{"compound": "wurtzite aluminum nitride", "space_group": "P63mc, no. 186", "system": "Hf_Al–Ge_Al center, charge -1, spin 1/2, about Cs symmetry, nucleus: Al with 4 N at 1.87 to 1.90 Å, 3.01 Å from the atom with the most spin, mean of 2 alike", "method": "HSE", "e²qQ/h of ²⁷Al [MHz]": -3.04, "η_EFG": 0.83, "net spin within the atom's Voronoi cell [electrons]": 0.033, "integrated p spin density inside the atomic PAW sphere [electrons]": 0.001, "integrated d spin density inside the atomic PAW sphere [electrons]": 0.006}